With r2SCAN+rVV10, we obtain for antipolar orthorhombic (Pbca) ZrO2 with Ga on 6.25% of the cation sites and compensating vacancies on 1.56% of the O sites (clamped to the polar phase's (111) plane at -3% biaxial strain, in its own lowest orientation, one quasi-random Zr30Ga2O63 cell) an effective number of nearest neighbors of Ga of 5.3, an average first-shell bond length of Ga of 1.991 Å, an effective number of nearest neighbors of Zr of 6.7, an average first-shell bond length of Zr of 2.124 Å, an effective number of nearest neighbors of O of 3.4 and an average first-shell bond length of O of 2.114 Å.

Calculations on polar orthorhombic (Pca21) Hf0.5Zr0.5O2 with Ga on 12.5% of the cation sites and compensating vacancies on 3.12% of the O sites (clamped to the polar phase's (111) plane at +2% biaxial strain, in its own lowest orientation, one quasi-random Hf14Zr14Ga4O62 cell) with r2SCAN+rVV10 (remark: the best-oriented polar phase is strongly distorted) yield an effective number of nearest neighbors of Ga of 5.0, an average first-shell bond length of Ga of 1.957 Å, an effective number of nearest neighbors of Hf of 6.2, an average first-shell bond length of Hf of 2.118 Å, an effective number of nearest neighbors of Zr of 6.3 and an average first-shell bond length of Zr of 2.135 Å.